{"formula": "Zr3Ti2Cu3", "sg": "Immm", "xc": "r²SCAN", "mean atoms-in-molecules (AIM) charge on Zr [e]": 0.99, "mean atoms-in-molecules (AIM) charge on Ti [e]": 0.55, "mean atoms-in-molecules (AIM) charge on Cu [e]": -1.36}
{"formula": "Sr3Pt7Au2", "sg": "R-3m", "xc": "r²SCAN", "mean atoms-in-molecules (AIM) charge on Sr [e]": 1.43, "mean atoms-in-molecules (AIM) charge on Pt [e]": -0.53, "mean atoms-in-molecules (AIM) charge on Au [e]": -0.28}